Simulation summary

r2SCAN + SOC + Boltzmann transport with a constant mean free path run on Ge3Ti5 (P63/mcm), r2SCAN-optimized geometry (remark: the same calculation in r2SCAN missed its lab check; a component's sign depends on the scattering that is assumed) finished: ordinary low-field Hall coefficient RH for B ∥ a at 295 K (negative for electrons) = -0.441 ×10⁻¹⁰ m³/C, ordinary weak-field Hall coefficient at 295 K with the field along the c axis (negative for electron-like carriers) = 3.97 ×10⁻¹⁰ m³/C, direction-averaged initial slope dρ_H/dB of the ordinary Hall resistivity at 295 K (negative if electron-like) = 1.03 ×10⁻¹⁰ m³/C
LAK ΔSCF on r2SCAN geometries run on Ga2O3 with an amorphous structure, Ga atom (with a share of the trapped electrons; neighbours O at 1.86, 1.88 and 1.92 Å; nearest metal Ga at 2.41 Å; 4.73 Å from the defect) at interstitial H (charge -1; as a hydroxyl; nearest metals Ga at 2.4 Å, Ga at 2.5 Å, Ga at 2.5 Å, Ga at 2.6 Å and Ga at 2.9 Å) (remark: not checked against measurements; a learned potential made the glass; metals trap two of the electrons, and in HSE06 such forms are almost never as stable as charge +1; without the cell's charged background, about 0.2 eV higher per unit of positive charge) finished: ΔBE(Ga 2p) relative to the Ga mean in the defect-free film = -0.36 eV
CCSD(T)//ωB97X-D3(BJ) run on gas-phase dissociative ionization e⁻ + SbEt2 → SbEt⁺ + C2H5 + 2 e⁻ (remark: not checked against measurements) finished: thermochemical threshold at 0 K = 9.93 eV
r2SCAN+rVV10 run on polar orthorhombic (Pca21) Hf0.5Zr0.5O2 with Y on 12.5% of the cation sites and compensating vacancies on 3.12% of the O sites, stress-free, one quasi-random Hf14Zr14Y4O62 cell finished: Bader charge of Y (average) = 2.25 e, Bader charge of Hf (average) = 2.72 e, Bader charge of Zr (average) = 2.68 e, Bader charge of O (average) = -1.36 e